1. EuRu2CP(110) slab (space group #63): RPBE adsorption energy of N by RPBE -0.86 eV, adsorption energy of O by RPBE -0.97 eV, adsorption energy of N less that of O by RPBE 0.11 eV
2. LaPt2Si (space group #63): r²SCAN formation energy -1.23 eV per atom
3. AcRuSi3(100) slab (space group #107): r²SCAN surface energy 1.26 J/m²
4. Tl recoil in InP under −0.2% strain: PBEsol with the dimer method barrier against return 0.274 eV
5. Ruddlesden-Popper Ca3Ti2O7: r²SCAN formation energy -3.40 eV per atom; vs experimental value: formation enthalpy -3950.5 kJ/mol (298 K)
6. (111) surface of gold strained by +2% and held at 300 °C under a pressure of 100 Pa: VASP (RPBE) lowest exchange energy with the second layer 0.00 eV, barrier of O + H 0.77 eV, barrier of OH + H 0.31 eV
7. BeNiF6 (space group #14): r2SCAN+rVV10 density 3.71 g/cm³, energy above competing phases 7 meV/atom, cohesive energy 4.09 eV/atom
8. WO3 (space group P63cm): HSE calculated least direct gap 3.23 eV; vs experimental value: WO3 (P21/c): smallest direct gap 3.5 eV (direct optical gap, photoelectrochemical)
9. C in 10 nm of Ga20In16N36: HSE06 multiphonon and radiative capture coefficients in Shockley-Read-Hall statistics log10 of the SRH lifetime -8.02 s
10. La2Pd2Cd (space group P4/mbm), (201) surface: r²SCAN surface energy 0.90 J/m²
11. 4H-SiC sample with 10^19.85 aluminum impurity atoms per cubic centimeter, grown at an anion share of 1 and a temperature of 2000 °C: HSE06 defect energies in mass action log10 of the holes per cm³ 18.72, log10 of the solubility per cm³ 20.08, supersaturation -0.189 eV
12. CdPbP14 (space group #62): r²SCAN volume 22.7 Å³ per atom